First-principles data

Compound, Space group, Case, Theory, Remark, Work function φ [eV], measured
VGeSn, Fdd2, "(010) face, d_slab = 4.5 Å", PBEsol, -, 4.44, -
YB4, P4/mbm, "(100) face, d_slab = 10.6 Å", r2SCAN, -, 3.74, "YB4 (phase not stated): work function 3.2 eV (1530 to 1890 K, Richardson value, powder cathode on Ta after conditioning, thermionic emission)"
Bi2Se, P-3m1, "(10-10) surface, 3.6 Å film", r2SCAN+D3(BJ)-ATM, doubtful, 4.26, -
hcp Hf, -, "(11-20) face, d_slab = 8.0 Å", PBE, -, 3.16, "Hf (hcp, P63/mmc): work function 3.9 eV (photoemission)"
MoCrSi2, P21, "(001) surface, 4.7 Å film", PBEsol, -, 4.19, -
ThCr2Si2-type Rh2BaAs2, -, "(101) face, d_slab = 7.7 Å", PBEsol, -, 3.80, -
Sb2SeTe2, -, "As substituting for Te (6-fold site) in a sheet, 25% As", PBE+D3(BJ), doubtful, 5.34, -
rhombohedral Sb, -, "(0001) face, d_slab = 7.4 Å", LDA, -, 4.42, "Sb (rhombohedral, R-3m): work function 4.6 eV"